Fe4B6O13 (Cc); r²SCAN+U; density 3.24 g/cm³; energy above competing phases 93 meV/atom